Computed values

Crystal & Space group & Theory & Bulk modulus B$_{0}$ [GPa] \\
\hline
HfMoC$_{2}$ & R$\bar{3}$m, rhombohedral & r2SCAN meta-GGA & 298 \\
Sr2CoCrO6 & Cm & r2SCAN+U & 148 \\
Hf$_{4}$Al$_{2}$CN & P$\bar{3}$m1, trigonal & r2SCAN meta-GGA & 154 \\
Ti$_{7}$S$_{12}$ & P$\bar{1}$, triclinic & r2SCAN meta-GGA & 63 \\